Ba$_{2}$IrCuCd$_{4}$ intermetallic [Amm2, #38] / SOGGA / density of states N(E) averaged over approximately E$_{F}$ ± 0.2 eV 0.541 states/eV per atom